r2SCAN meta-GGA run on orthorhombic Sc2FeB6 (scandium iron boride) (space group No. 55) finished: B–B nearest-neighbor distance = 1.67 Å, d_NN(Fe–B) = 2.19 Å, d_NN(Sc–B) = 2.42 Å
r2SCAN meta-GGA run on rhombohedral K2MgRh2O6 (potassium magnesium rhodium oxide) (space group No. 148) finished: d_NN(Rh–O) = 2.01 Å, d_NN(Mg–O) = 2.09 Å, d_NN(K–O) = 2.69 Å
r²SCAN+U run on orthorhombic Na2Li3FeO4 (sodium lithium iron oxide) (space group No. 58) finished: d_NN(Li–O) = 1.86 Å, d_NN(Fe–O) = 1.87 Å, d_NN(Na–O) = 2.40 Å
r2SCAN meta-GGA run on orthorhombic FrTaB2O6 (space group No. 31) finished: d_NN(B–O) = 1.35 Å, d_NN(Ta–O) = 1.87 Å, d_NN(Fr–O) = 3.17 Å
r2SCAN meta-GGA run on tetragonal CuAl2AsSe2 (space group No. 119) finished: d_NN(Cu–Se) = 2.41 Å, d_NN(Al–Se) = 2.43 Å, d_NN(Al–As) = 2.44 Å
r2SCAN meta-GGA run on orthorhombic LuNiGa4 intermetallic (space group No. 63) finished: d_NN(Ni–Ga) = 2.33 Å, Ga–Ga nearest-neighbor distance = 2.60 Å, d_NN(Lu–Ga) = 2.84 Å
r2SCAN meta-GGA run on hexagonal Sr3ReH7 (strontium rhenium hydride) (space group No. 194) finished: d_NN(Re–H) = 1.80 Å, d_NN(Sr–H) = 2.43 Å
r²SCAN+rVV10 run on orthorhombic Ba3GaBi3 intermetallic (space group No. 64) finished: d_NN(Ga–Bi) = 2.81 Å, d_NN(Ba–Ga) = 3.38 Å
r2SCAN meta-GGA run on cubic VNiRhGa intermetallic (space group No. 216) finished: d_NN(Ni–Ga) = 2.56 Å, d_NN(V–Ni) = 2.56 Å, d_NN(V–Rh) = 2.56 Å
r2SCAN meta-GGA run on Cu2HfSeS2 (space group C2/m) finished: d_NN(Cu–S) = 2.20 Å, d_NN(Hf–S) = 2.43 Å, d_NN(Cu–Se) = 2.47 Å
r2SCAN meta-GGA run on orthorhombic Sr3Ag9In2 intermetallic (space group No. 71) finished: Ag–Ag nearest-neighbor distance = 2.79 Å, d_NN(Ag–In) = 2.85 Å, d_NN(Sr–Ag) = 3.29 Å
r2SCAN meta-GGA run on tetragonal Pd4Au4Zn intermetallic (space group No. 139) finished: Au–Au nearest-neighbor distance = 2.77 Å, d_NN(Pd–Zn) = 2.77 Å
r2SCAN meta-GGA run on tetragonal LaScGe (lanthanum scandium germanide) (space group No. 139) finished: d_NN(Sc–Ge) = 2.92 Å, d_NN(La–Ge) = 3.24 Å
r2SCAN meta-GGA run on monoclinic Tl3CeF7 (thallium cerium fluoride) (space group No. 8) finished: d_NN(Ce–F) = 2.18 Å, d_NN(Tl–F) = 2.54 Å
r²SCAN+rVV10 run on cubic Rb3Tm2Cu4Br13 (rubidium thulium copper bromide) (space group No. 201) finished: d_NN(Cu–Br) = 2.42 Å, d_NN(Tm–Br) = 2.75 Å, d_NN(Rb–Br) = 3.53 Å
r2SCAN meta-GGA run on orthorhombic YScPtCu intermetallic (space group No. 38) finished: d_NN(Pt–Cu) = 2.68 Å, d_NN(Sc–Cu) = 2.85 Å, d_NN(Y–Pt) = 2.87 Å
r2SCAN meta-GGA run on rhombohedral SrIrGaSn intermetallic (space group No. 160) finished: d_NN(Ir–Ga) = 2.56 Å, d_NN(Ir–Sn) = 2.75 Å, d_NN(Sr–Ga) = 3.22 Å
r2SCAN meta-GGA run on orthorhombic PrNiSi2 (praseodymium nickel silicide) (space group No. 63) finished: d_NN(Ni–Si) = 2.32 Å, d_NN(Pr–Si) = 3.11 Å
r2SCAN meta-GGA run on Ni3Sn-type UPt3 finished: Pt–Pt nearest-neighbor distance = 2.82 Å, d_NN(U–Pt) = 2.89 Å
r²SCAN+rVV10 run on monoclinic Li2PuCl8 (lithium plutonium chloride) (space group No. 12) finished: Cl–Cl nearest-neighbor distance = 2.02 Å, d_NN(Li–Cl) = 2.33 Å, d_NN(Pu–Cl) = 2.59 Å
r²SCAN+U+rVV10 run on monoclinic KCuCoBr5 (potassium copper cobalt bromide) (space group No. 15) finished: d_NN(Co–Br) = 2.39 Å, d_NN(Cu–Br) = 2.42 Å, d_NN(K–Br) = 3.29 Å
r²SCAN+rVV10 run on cubic La4Te3 (lanthanum telluride) (space group No. 220) finished: d_NN(La–Te) = 3.20 Å
r2SCAN meta-GGA run on orthorhombic ordered Hf2.5Zr2.5Ga3 (space group No. 38) finished: d_NN(Hf–Ga) = 2.75 Å, d_NN(Zr–Ga) = 2.76 Å
r²SCAN+rVV10 run on triclinic Y6MnBr10 (yttrium manganese bromide) (space group No. 2) finished: d_NN(Y–Mn) = 2.59 Å, d_NN(Y–Br) = 2.78 Å
r²SCAN+rVV10 run on rhombohedral MgPTe3 (space group No. 148) finished: P–P nearest-neighbor distance = 2.25 Å, d_NN(P–Te) = 2.45 Å, d_NN(Mg–Te) = 2.96 Å
r²SCAN+rVV10 run on monoclinic Tl3USe4 (thallium uranium selenide) (space group No. 13) finished: d_NN(U–Se) = 2.69 Å, d_NN(Tl–Se) = 3.14 Å
r2SCAN meta-GGA run on Sr4AgSn3 (space group Pmm2) finished: d_NN(Ag–Sn) = 2.81 Å, Sn–Sn nearest-neighbor distance = 2.97 Å, d_NN(Sr–Ag) = 3.41 Å, d_NN(Sr–Sn) = 3.44 Å
r2SCAN meta-GGA run on monoclinic Sr2ZnIn2 intermetallic (space group No. 12) finished: d_NN(Zn–In) = 2.77 Å, d_NN(Sr–In) = 3.40 Å
r2SCAN meta-GGA run on LaPtAl3 (space group Pnma) finished: d_NN(Pt–Al) = 2.44 Å, d_NN(La–Al) = 3.16 Å
r²SCAN+rVV10 run on monoclinic KP2HS6 (space group No. 15) finished: d_NN(H–S) = 1.65 Å, d_NN(P–S) = 1.96 Å, d_NN(K–S) = 3.26 Å
r2SCAN meta-GGA run on CaHfAu2 (space group P4/mmm) finished: d_NN(Hf–Au) = 2.87 Å, d_NN(Ca–Au) = 3.23 Å
r²SCAN+rVV10 run on monoclinic C12H24S4 (space group No. 4) finished: d_NN(C–H) = 1.09 Å, d_NN(C–S) = 1.81 Å